Simulation summary

* indium gallium zinc oxide (P2/m), (V_In–Li_Zn) defect complex, alloy with ordered site occupancy: HSE06 hybrid DFT (remark: Li_Zn–v_In(+1) can rearrange into a lower defect; the host may rearrange around Li_Zn–v_In(+1); a lower state of Li_Zn–v_In(+1) may be missing; Li_Zn–v_In(0) can rearrange into a lower defect; the host may rearrange around Li_Zn–v_In(0); Li_Zn–v_In can rearrange into a lower defect) (0/+1) level relative to the valence band maximum 0.36 eV, (0/+1) level's depth below the conduction band minimum 2.63 eV
* boron disulfide (P2_1/c), As_S defect, crystallographic site 4e, x/a = 0.39, y/b = 0.74, z/c = 0.78: HSE06 hybrid DFT (0/+1) level relative to the valence band maximum 0.57 eV, (0/+1) level's depth below the conduction band minimum 2.70 eV, (-1/0) level relative to the valence band maximum 2.21 eV, (-1/0) level's depth below the conduction band minimum 1.06 eV
* C28H20Br2HgN8O2 (P-1), V_H defect, 2i site at (0.21, 0.16, 0.21): r2SCAN+rVV10 with HSE06 band edges (0/+1) level relative to the valence band maximum 1.18 eV, (0/+1) level's depth below the conduction band minimum 1.32 eV, (-1/0) level relative to the valence band maximum 2.12 eV, (-1/0) level's depth below the conduction band minimum 0.38 eV
* dimagnesium tricarbide (C2/m), Si_C defect, 2a (0, 0, 0): r2SCAN with HSE06 band edges (-1/0) level relative to the valence band maximum 1.70 eV, (-1/0) level's depth below the conduction band minimum 0.60 eV, (-2/-1) level relative to the valence band maximum 2.10 eV, (-2/-1) level's depth below the conduction band minimum 0.20 eV